Calculations on a neutral sodium monovacancy in sodium iridium fluoride Na₂IrF₆ (space group P-31m, trigonal) (27-atom host supercell) with r2SCAN+D3(BJ)-ATM yield a net spin moment of the cell of 4 μB and a largest spin moment on one atom of 0.744 μB.

Calculations on a neutral Se vacancy (site 1 of 2) in Pd3Se4 (space group R-3m) (28-atom cell) with hybrid DFT (HSE06) yield a density of states within about 0.4 eV of the Fermi level of 0.381 states/eV per atom.

Calculations on a selenium substitutional on mercury in copper mercury tin telluride Cu₂HgSnTe₄ (space group I-42m, tetragonal) (1 out of 4) with hybrid DFT (HSE06) yield a calculated widest gap near the Fermi level of 0.617 eV and a calculated gap between filled and empty levels of 0.617 eV.

With hybrid DFT (HSE06), we obtain for the Mn-Fe-Ni compound Mn₂Fe₃Ni₂ (space group C2/m, monoclinic) (remark: not the ground state; doubtful: it includes the strain energy of another functional's geometry) a formation energy of 0.45 eV per atom.

With r2SCAN+SOC, we obtain for the (110) surface of VRh3Ga2 (space group P4/mmm) (6.0 Å film) a work function of 4.65 eV.

With DFT (r2SCAN), we obtain for a neutral P vacancy (site 6 of 7) in Ta3Nb2Mo2P7 (space group P3m1) (42-atom cell, from the pure elements) a formation energy of 4.39 eV.

Calculations on a zirconium substitutional on tantalum (site 3 of 3) in Ta-W compound Ta₅W₃ (space group P4/mmm, tetragonal) (1 out of 20) with r2SCAN+SOC yield a density of states within about 0.4 eV of the Fermi level of 0.932 states/eV per atom.

Calculations on neutral interstitial aluminum in AuCu3-type PuAl₃ (32-site supercell, μ_Pu at the Pu-rich limit) with DFT-LDA yield a formation energy of 1.02 eV.

Calculations on the (100) surface of NaAgN2O4 (space group Fdd2) (9.6 Å film) with DFT (PBEsol) yield a mean distance to the nearest neighbour of 1.507 Å, a distance between the film's outermost nuclei of 8.481 Å and a shortest distance between two atoms of 1.244 Å.

Calculations on the (110) surface plane of Y-Ru-Ni compound Y₂RuNi (space group P4/mmm, tetragonal) (11.9 Å thick film) with hybrid DFT (HSE06) yield a work function of 3.36 eV.

With PET-OMAD-S (machine-learned potential), we obtain for In₂AlPAs₂ (space group Pm, monoclinic) a formation energy of -0.27 eV per atom.

Calculations on the strontium bismuth vanadium oxide SrBiVO₅ (space group P-1, triclinic) with hybrid DFT (HSE06) yield a lattice constant a of 5.871 Å, a lattice constant b of 7.107 Å and a lattice constant c of 7.192 Å.

Calculations on a sulfur substitutional on oxygen (next to 4 La) in pyrochlore La₂Zr₂O₇ (1 out of 28) with optB88-vdW yield a calculated widest gap near the Fermi level of 3.961 eV and a calculated gap between filled and empty levels of 3.961 eV.

Calculations on the (001) surface of Na3Ca2BiO6 (space group Fddd) (5.0 Å film) with hybrid DFT (HSE06) yield a mean distance to the nearest neighbour of 2.203 Å, a distance between the film's outermost nuclei of 3.218 Å and a shortest distance between two atoms of 2.091 Å.

With MACE-MPA-0 (machine-learned potential), we obtain for the Ta-Co-Au compound Ta₂Co₃Au₂ (space group R-3m, rhombohedral) a lowest optical phonon at the zone centre (negative if imaginary) of 76.37 cm⁻¹.

Calculations on the (001) surface of MoSn2O6 (space group P42/mnm) (9.7 Å film) with DFT (r2SCAN) yield a calculated band gap of 1.87 eV.

Calculations on a neutral oxygen interstitial defect in Fe-Co-Al compound Fe₄CoAl₅ (space group P4/mmm, tetragonal) (40-atom host supercell) with SOGGA yield a spin polarisation near the Fermi level of -46.64 %, a net spin moment of the cell of 12.17 μB and a largest spin moment on one atom of 1.624 μB.

Calculations on Na₂H₂Cl₃F (space group Pm, monoclinic) with DFT (r2SCAN) (remark: doubtful) yield a hole mass (harmonic mean over directions) of 2.447 m_e.

With HSE12, we obtain for a 2D slab of ordered Hf₀.₂₅Zr₀.₂₅Ti₀.₅Se₂ an electron affinity of 5.06 eV.

With TM, we obtain for the (11-20) surface plane of barium gold tin arsenide Ba₂Au₂SnAs (space group P-6m2, hexagonal) (9.2 Å thick film) (remark: doubtful: it includes the strain energy of another functional's geometry) a surface energy of 0.77 J/m².

Calculations on L21 ZrNi₂Sn with DFT (r2SCAN) yield a density of states within about 0.2 eV of the Fermi level of 0.543 states/eV per atom and a mean Fermi velocity of 3.870 10⁵ m/s.

Calculations on a titanium substitutional on calcium in calcium iridium platinum silicide Ca₂IrPt₃Si₄ (space group C222, orthorhombic) (1 out of 6) with DFT (r2SCAN) yield a substitution energy of 1.60 eV.

Calculations on In₇N₂P₂Sb₃ (space group R3m, rhombohedral) with DFT (PBEsol) yield a density of states within about 0.4 eV of the Fermi level of 0.154 states/eV per atom.

Calculations on a neutral Rh vacancy (site 1 of 4) in Nb2Rh9Zn (space group P4/mmm) (48-atom cell) with DFT (PBEsol) yield a density of states within about 0.4 eV of the Fermi level of 0.884 states/eV per atom.